r2SCAN+D3(BJ)-ATM run on SrCdO2 in Pnma finished: lowest Γ-point phonon frequency excluding acoustic modes (imaginary reported as negative) = 63.07 cm-1
PBEsol run on sodium palladium carbide Na2PdC2 in P-3m1, uniaxial [0001] strain of -1.2% finished: lowest Γ-point phonon frequency excluding acoustic modes (imaginary reported as negative) = 85.13 cm-1
PET-OMat-S (machine-learned potential) run on V8Rh intermetallic in I4/mmm, uniaxial [001] strain of -1.2% finished: lowest Γ-point phonon frequency excluding acoustic modes (imaginary reported as negative) = 144.0 cm-1
CHGNet 0.3.0 (machine-learned potential) run on HfNbSi2O7 in C2, at the lattice parameters of HfVSi2O7 finished: lowest Γ-point phonon frequency excluding acoustic modes (imaginary reported as negative) = 59.13 cm-1
HSE06 run on titanium germanide Ti2Ge in P63/mmc finished: lowest Γ-point phonon frequency excluding acoustic modes (imaginary reported as negative) = 149.5 cm-1
r2SCAN run on magnesium mercury telluride MgHg3Te4 in P-43m finished: lowest Γ-point phonon frequency excluding acoustic modes (imaginary reported as negative) = 14.27 cm-1, lattice thermal conductivity at 300 K, averaged over x, y and z = 0.912 W/m·K, κ_l,avg (300 K, no isotope scattering) = 0.913 W/m·K
rVV10 run on α-nitrogen in Pa-3 (remark: doubtful: the result may have an error that comes from the set-up or the analysis) finished: lowest Γ-point phonon frequency excluding acoustic modes (imaginary reported as negative) = -34.56 cm-1
r2SCAN run on Au6AgPd intermetallic in Cmmm, at the lattice parameters of Au6LiAg finished: lowest Γ-point phonon frequency excluding acoustic modes (imaginary reported as negative) = 56.52 cm-1
LDA run on In2AlGaTe4 in P1 finished: lowest Γ-point phonon frequency excluding acoustic modes (imaginary reported as negative) = 22.12 cm-1
PET-MAD-S 1.6 (machine-learned potential) run on Cu3Au-type TaIr3, at 2 GPa finished: lowest Γ-point phonon frequency excluding acoustic modes (imaginary reported as negative) = 137.2 cm-1
r2SCAN run on magnesium mercury zinc selenide MgHgZn2Se4 in R3m finished: lowest Γ-point phonon frequency excluding acoustic modes (imaginary reported as negative) = 25.08 cm-1, lattice thermal conductivity at 300 K, averaged over x, y and z = 1.889 W/m·K, in-plane (⊥ c) lattice thermal conductivity at 300 K = 2.619 W/m·K, κ_l,avg (300 K, no isotope scattering) = 1.949 W/m·K
PET-MAD-S 1.6 (machine-learned potential) run on indium gallium arsenide InGa5As6 in R3 finished: lowest Γ-point phonon frequency excluding acoustic modes (imaginary reported as negative) = 58.76 cm-1
SevenNet-l3i5 (machine-learned potential) run on TaRuIrAl intermetallic in Pmmm finished: lowest Γ-point phonon frequency excluding acoustic modes (imaginary reported as negative) = 67.11 cm-1
PBEsol run on HfTi2In in Pmmm finished: lowest Γ-point phonon frequency excluding acoustic modes (imaginary reported as negative) = 103.5 cm-1, λ_ep = 0.645, electron MFP at 300 K = 2.214 nm
PBEsol run on Eu2FeH6 in Fm-3m, +0.5% biaxial strain in the (001) plane finished: lowest Γ-point phonon frequency excluding acoustic modes (imaginary reported as negative) = 107.8 cm-1
LDA run on RbCO3 in R-3c, -3.6% biaxial strain in the (11-20) plane finished: lowest Γ-point phonon frequency excluding acoustic modes (imaginary reported as negative) = -52.02 cm-1
r2SCAN run on La2PdGa in Amm2 finished: lowest Γ-point phonon frequency excluding acoustic modes (imaginary reported as negative) = 48.18 cm-1
Stillinger-Weber (force field) run on Cd3ZnSe3Te in Pm, -0.8% biaxial strain in the (010) plane finished: lowest Γ-point phonon frequency excluding acoustic modes (imaginary reported as negative) = 69.65 cm-1
r2SCAN run on gold vanadium selenide Au3VSe4 in P-43m, (110) biaxial strain, ε = +1.5% finished: lowest Γ-point phonon frequency excluding acoustic modes (imaginary reported as negative) = 24.97 cm-1
LDA run on TaW2Ru intermetallic in F-43m finished: lowest Γ-point phonon frequency excluding acoustic modes (imaginary reported as negative) = 131.7 cm-1
PBEsol run on B3 zinc oxide, uniaxial [001] strain of +1.5% finished: lowest Γ-point phonon frequency excluding acoustic modes (imaginary reported as negative) = 380.9 cm-1, lattice thermal conductivity at 300 K, averaged over x, y and z = 50.98 W/m·K, in-plane (⊥ c) lattice thermal conductivity at 300 K = 50.23 W/m·K, κ_L,c(300 K) = 52.46 W/m·K, κ_l,avg (300 K, no isotope scattering) = 57.06 W/m·K; vs experimental value: unstrained ZnO (P63mc): thermal conductivity 54 W/(m K) (single crystal, along c, 300 K); unstrained ZnO (wurtzite, P63mc): thermal conductivity 60 W/(m K) (300 K), thermal conductivity 60 W/(m K) (in the basal plane)
r2SCAN run on ScZnPO in R-3m finished: lowest Γ-point phonon frequency excluding acoustic modes (imaginary reported as negative) = 98.57 cm-1
r2SCAN+rVV10 run on Ni4TeS3 in Pm, uniaxial [100] strain of +0.75% finished: lowest Γ-point phonon frequency excluding acoustic modes (imaginary reported as negative) = 73.73 cm-1
MACE-MPA-0 (machine-learned potential) run on LaIr2Zn2 intermetallic in I4/mmm finished: lowest Γ-point phonon frequency excluding acoustic modes (imaginary reported as negative) = 28.30 cm-1